Calculated properties

Crystal, Case, Method, Remark, Result
gas-phase reaction AlMe2Cl + HF → AlMeFCl + CH4, -, CCSD(T)//PBE0-D3(BJ), -, "reaction enthalpy change, ΔH_rxn (298 K) -184.1 kJ/mol"
gas-phase reaction Ge(OiPr)4 → GeH(OiPr)3 + Me2CO, -, PBE0-D3(BJ), not checked against measurements, "reaction enthalpy change, ΔH_rxn (298 K) 99.3 kJ/mol; reaction entropy at 298 K and 1 bar 198 J/(mol K)"
gas-phase proton-transfer reaction CuCl + H₂O₂ → Cu(OOH) + HCl, -, r2SCAN-D4//ωB97X-D3(BJ), the same calculation in ωB97M-V missed its lab check on transition metals' reaction enthalpies, enthalpy change from reactants to products at 298 K 97.0 kJ/mol
the gas-phase reaction Zn(C2H5)Br → ZnHBr + C2H4, -, RPBE//PBE0-D3(BJ), not checked against measurements, molar enthalpy of reaction at 298 K 90.8 kJ/mol
the gas-phase reaction SiI3N(C(CH3)(NCH3))(CH3) → CH3NC(CH3)NCH2 + SiHI3, -, CCSD(T)//PBE0-D3(BJ), not checked against measurements, molar enthalpy of reaction at 298 K 211.0 kJ/mol
gas-phase reaction SiH2(NMe2)2 → SiH(NMe2) + HNMe2, -, ωB97M-V//PBE0-D3(BJ), not checked against measurements, "reaction enthalpy change, ΔH_rxn (298 K) 205.3 kJ/mol; Gibbs energy change on reaction at 298 K and 1 bar 156 kJ/mol; Gibbs energy change on reaction at 500 K and 1 bar 120 kJ/mol; Gibbs energy change on reaction at 700 K and 1 bar 85 kJ/mol"
gas-phase reaction BH2Br → BH + HBr, -, rev-vdW-DF2//PBE0-D3(BJ), not checked against measurements, molar enthalpy of reaction at 298 K 439.5 kJ/mol
gas-phase reaction CH3N(CH3)CHO → HN(CH3)2 + CO, -, r2SCAN+rVV10//PBE0-D3(BJ), not checked against measurements, molar enthalpy of reaction at 298 K 108.7 kJ/mol
gas-phase reaction SiH3(OiPr) → SiH3(OH) + propene, -, PBE0-D3(BJ), not checked against measurements, "reaction enthalpy change, ΔH_rxn (298 K) 70.0 kJ/mol; reaction entropy at 298 K and 1 bar 163 J/(mol K)"
gas-phase reaction Pt(acac)2 → Pt(acac) + acac, acac: acetylacetonate, CCSD(T)//PBE0-D3(BJ), not checked against measurements, molar enthalpy of reaction at 298 K 469.5 kJ/mol
bimolecular gas-phase abstraction step SiH₃ + ReF₆ → SiH₃F + ReF₅, -, PBE0-D3(BJ)//ωB97X-D3(BJ), the same calculation in ωB97M-V missed its lab check on transition metals' reaction enthalpies; strong spin-orbit coupling is left out, enthalpy change from reactants to products at 298 K -236.3 kJ/mol
homogeneous gas reaction in which HfF₄ and BH₃ swap ligands to yield HfHF₃ and BH₂F, -, PW6B95-D3(BJ)//ωB97X-D3(BJ), not checked against measurements, enthalpy change from reactants to products at 298 K 60.8 kJ/mol
gas-phase reaction AlH2(CH3) → AlH2 + CH3, -, r2SCAN+rVV10//PBE0-D3(BJ), not checked against measurements, molar enthalpy of reaction at 298 K 319.1 kJ/mol
the gas-phase ligand exchange InCl3 + SiH2Cl2 → InHCl2 + SiHCl3, -, PBE0-D3(BJ)//ωB97X-D3(BJ), not checked against measurements, enthalpy change from reactants to products at 298 K -6.9 kJ/mol
gas-phase reaction Al(iPr)3 → AlH(iPr)2 + propene, -, ωB97M(2)//PBE0-D3(BJ), not checked against measurements, "reaction enthalpy change, ΔH_rxn (298 K) 100.3 kJ/mol"
addition reaction WO₂Cl₂ + HCl → WO(OH)Cl₃ in the gas phase, -, r2SCAN-D4//ωB97X-D3(BJ), not checked against measurements, enthalpy change from reactants to products at 298 K -41.6 kJ/mol